Calculated properties

* Sn₂In₇Ca₂ (C2/m): r2SCAN meta-GGA shear modulus G 11.1 GPa, elastic modulus (E) 30.6 GPa, ν 0.38, volumetric mass density 6.17 g/cc, bulk modulus under hydrostatic loading 41.3 GPa, elastic anisotropy index Aᵁ 0.70
* Ti₂Sr₂Sb₂OF₂ (I4/mmm): r2SCAN meta-GGA shear modulus G 44.1 GPa, elastic modulus (E) 110 GPa, ν 0.24, volumetric mass density 5.31 g/cc, bulk modulus under hydrostatic loading 68.3 GPa, elastic anisotropy index Aᵁ 0.38
* Zr₂Mg (C2/m): r2SCAN meta-GGA shear modulus G 38.9 GPa, elastic modulus (E) 99.0 GPa, ν 0.27, volumetric mass density 5.00 g/cc, bulk modulus under hydrostatic loading 72.3 GPa, elastic anisotropy index Aᵁ 0.22
* InRh₂Ca₂ (Immm): r2SCAN meta-GGA shear modulus G 32.6 GPa, elastic modulus (E) 85.9 GPa, ν 0.32, volumetric mass density 6.07 g/cc, bulk modulus under hydrostatic loading 74.3 GPa, elastic anisotropy index Aᵁ 0.73
* GdB2 (P6/mmm): r2SCAN meta-GGA shear modulus G 122 GPa, elastic modulus (E) 287 GPa, ν 0.18, volumetric mass density 7.96 g/cc, bulk modulus under hydrostatic loading 150 GPa, elastic anisotropy index Aᵁ 0.24 [experiment: density 7.96 g/cm³ (AlB2 type, calculated from lattice constants)]
* Zn₅Sc₄Y (P4/mmm): r2SCAN meta-GGA shear modulus G 47.3 GPa, elastic modulus (E) 118 GPa, ν 0.25, volumetric mass density 5.13 g/cc, bulk modulus under hydrostatic loading 78.5 GPa, elastic anisotropy index Aᵁ 1.1
* SnPt₃Y (I4mm): r2SCAN meta-GGA shear modulus G 44.3 GPa, elastic modulus (E) 118 GPa, ν 0.34, volumetric mass density 13 g/cc, bulk modulus under hydrostatic loading 120 GPa, elastic anisotropy index Aᵁ 0.47
* Ga₃Ir₄ZrLa₂ (P4̄m2): r2SCAN meta-GGA shear modulus G 36.8 GPa, elastic modulus (E) 101 GPa, ν 0.38, volumetric mass density 11.3 g/cc, bulk modulus under hydrostatic loading 136 GPa, elastic anisotropy index Aᵁ 0.60
* Y3RhO6 (R-3): r2SCAN meta-GGA shear modulus G 52.6 GPa, elastic modulus (E) 142 GPa, ν 0.35, volumetric mass density 5.66 g/cc, bulk modulus under hydrostatic loading 145 GPa, elastic anisotropy index Aᵁ 1.2
* CuMoHf₂ (Fm3̄m): r2SCAN meta-GGA shear modulus G 64.7 GPa, elastic modulus (E) 171 GPa, ν 0.32, volumetric mass density 12.3 g/cc, bulk modulus under hydrostatic loading 156 GPa, elastic anisotropy index Aᵁ 0.14
* GaNiV₆ (Pm3̄): r2SCAN meta-GGA shear modulus G 92.2 GPa, elastic modulus (E) 239 GPa, ν 0.30, volumetric mass density 6.96 g/cc, bulk modulus under hydrostatic loading 194 GPa, elastic anisotropy index Aᵁ 0.24
* ZnPt₂Sr (R3̄m): r2SCAN meta-GGA shear modulus G 50.5 GPa, elastic modulus (E) 133 GPa, ν 0.31, volumetric mass density 11.9 g/cc, bulk modulus under hydrostatic loading 119 GPa, elastic anisotropy index Aᵁ 0.28